[M08-SO] CTe₂ [P4₂/mnm]: calculated E_g = 2.62 eV
[HSE12s] Ag2HgSiSe3Te [Cm]: calculated E_g = 0.86 eV
[PBE0-1/3] Sc₂Se₃ [Pnma]: calculated E_g = 2.12 eV; vs measured: Sc2Se3 (Fddd): band gap 2.13 eV
[HSE] CuAg₃S₂ [I4₁/a], (001) biaxial strain, ε_∥ = +1.6%, ε_⊥ = 0: calculated E_g = 2.00 eV; vs measured: unstrained CuAg3S2 (tetragonal, I41/amd): band gap 1.05 eV (298 K, direct, approximate value)
[r²SCAN] Al₄PAsSb₂ [Cm], under uniaxial strain of +3% in the [001] direction: calculated E_g = 1.08 eV
[TASK] Mg2Cu3Si-type Co₃Mn₂Ge: calculated E_g = 0.00 eV
[HSE06+D3] Bi₃ScSb₂Te₉ [P3m1], +1% uniaxial deformation along [112̄0], cell otherwise fixed: calculated E_g = 0.64 eV
[PBE0] SnWO₄ [Pnna], strained +3.6% in shear between [010] and [001]: calculated E_g = 2.83 eV; vs measured: unstrained SnWO4 (α (orthorhombic), Pnna): band gap 1.7 eV (indirect, approximate)
[PBEsol+DMFT] AlFeRu₂ [Fm3̄m], +0.8% (110) biaxial strain (remark: not the ground state): calculated E_g = 0.00 eV
[GGA-PBEsol] Ga₄CO₄ [Cmc2₁]: calculated E_g = 2.75 eV
[r2SCANh] SnZnAu₂S₄ [I4̄2m], using the Ag₂ZnSnS₄ cell parameters: calculated E_g = 0.25 eV
[r²SCAN] Cu₂Nb [Immm]: calculated E_g = 0.00 eV
[HSE] Zr5Ni2Au [P-4m2]: calculated E_g = 0.00 eV
[r2SCAN+rVV10] Pt₂VS₆ [P3̄m1]: calculated E_g = 0.00 eV
[PBEsol+SOC] NiCu₄Pt₂Rh [I4/mmm], (001) biaxial strain, ε_∥ = -1.5%, ε_⊥ = 0: calculated E_g = 0.00 eV
[HSE] CaH₂ [Fm3̄m]: calculated E_g = 1.11 eV
[HSE03] VInCd₂As₄ [I4̄] (remark: doubtful: the k-points may have missed a band edge, or a crossing of bands): calculated E_g = 0.43 eV
[r2SCAN+D3(BJ)] CGa₄Cl₆O [R3m], P = 1 GPa: calculated E_g = 2.90 eV
[HISS] MnNb₈ [I4/mmm]: calculated E_g = 0.00 eV
[r²SCAN] TiZrMg₂O₆ [R3], -2.4% (112̄0) biaxial strain: calculated E_g = 3.98 eV
[mBJ+SOC] AlIrTiSr [F4̄3m]: calculated E_g = 0.43 eV
[vdW-DF-C09] AuNi₂La₂ [Cmmm], -1.6% (001) biaxial strain: calculated E_g = 0.00 eV
[r2SCANh] SrTe₃ [P4̄2₁m], P = 0.5 GPa: calculated E_g = 1.29 eV
[GGA-PBEsol] Mn₂Cl₂BrI [Cm], spiral order, spins rotating in 120° steps: calculated E_g = 1.38 eV